First-principles data

MgGeN2 (space group P3m1) by r2SCAN+rVV10 → atomic volume 11.9 Å^3/atom